Computed values

crystal & symmetry & theory & remark & result & lab value \\
\hline
tetragonal Gd3Cu4P4O2 & I4/mmm & Boltzmann equation in r2SCAN+U & without scattering by electrons or spins; metallic, and in good metals electrons carry most of the heat; the lattice part leaves out scattering by electrons, so may be too high & r2SCAN+U Boltzmann-transport phonon thermal conductivity anisotropy factor (highest/lowest direction) at T = 300 K 4.64; lattice thermal conductivity along the least conductive direction at 300 K (BTE, r2SCAN+U) 1.39 W/m·K; mean phonon thermal conductivity κph at 300 K calculated using r2SCAN with a Hubbard U correction 4.77 W/m·K & - \\
infinite-layer SrCuO2 & - & Boltzmann equation in r2SCAN+U & without scattering by spins & r2SCAN+U Boltzmann-transport phonon thermal conductivity anisotropy factor (highest/lowest direction) at T = 300 K 1.89; lattice thermal conductivity along the least conductive direction at 300 K (BTE, r2SCAN+U) 6.35 W/m·K; directionally averaged κL at 300 K (BTE, r2SCAN+U) 10.15 W/m·K; average κ_lat (r2SCAN+U, 300 K, grain size 50 nm) 6.4 W/m·K & - \\
cubic nickel monoxide & Fm-3m & Boltzmann equation in r2SCAN+U & without scattering by spins & r2SCAN+U Boltzmann-transport phonon thermal conductivity anisotropy factor (highest/lowest direction) at T = 300 K 1.00; lattice thermal conductivity along the least conductive direction at 300 K (BTE, r2SCAN+U) 41.94 W/m·K; mean phonon thermal conductivity κph at 300 K calculated using r2SCAN with a Hubbard U correction 41.9 W/m·K & thermal conductivity = 0.37 W/(cm K) (single crystal, 310 K) \\
cubic Mg6MnO8 & Fm-3m & Boltzmann equation in r2SCAN+U & without scattering by spins & r2SCAN+U Boltzmann-transport phonon thermal conductivity anisotropy factor (highest/lowest direction) at T = 300 K 1.00; lattice thermal conductivity along the least conductive direction at 300 K (BTE, r2SCAN+U) 16.89 W/m·K; directionally averaged κL at 300 K (BTE, r2SCAN+U) 16.89 W/m·K; average κ_lat (r2SCAN+U, 300 K, grain size 20 nm) 6.41 W/m·K & - \\
rhombohedral FeAlO3 & R-3 & Boltzmann equation in r2SCAN+U & without scattering by spins & r2SCAN+U Boltzmann-transport phonon thermal conductivity anisotropy factor (highest/lowest direction) at T = 300 K 1.03; lattice thermal conductivity along the least conductive direction at 300 K (BTE, r2SCAN+U) 16.46 W/m·K; mean phonon thermal conductivity κph at 300 K calculated using r2SCAN with a Hubbard U correction 16.63 W/m·K & - \\
triclinic copper(II) titanate & P-1 & Boltzmann equation in r2SCAN+U & without scattering by spins & r2SCAN+U Boltzmann-transport phonon thermal conductivity anisotropy factor (highest/lowest direction) at T = 300 K 2.18; lattice thermal conductivity along the least conductive direction at 300 K (BTE, r2SCAN+U) 4.65 W/m·K; directionally averaged κL at 300 K (BTE, r2SCAN+U) 8.05 W/m·K & - \\
CuCr2O4 & I41/amd & Boltzmann equation in r2SCAN+U & without scattering by spins & r2SCAN+U Boltzmann-transport phonon thermal conductivity anisotropy factor (highest/lowest direction) at T = 300 K 1.13; lattice thermal conductivity along the least conductive direction at 300 K (BTE, r2SCAN+U) 6.04 W/m·K; directionally averaged κL at 300 K (BTE, r2SCAN+U) 6.56 W/m·K & - \\
monoclinic LiV(HAsO4)(AsO4) & Pc & Boltzmann equation in r2SCAN+U & without scattering by spins & r2SCAN+U Boltzmann-transport phonon thermal conductivity anisotropy factor (highest/lowest direction) at T = 300 K 1.37; lattice thermal conductivity along the least conductive direction at 300 K (BTE, r2SCAN+U) 2.44 W/m·K; mean phonon thermal conductivity κph at 300 K calculated using r2SCAN with a Hubbard U correction 2.79 W/m·K & - \\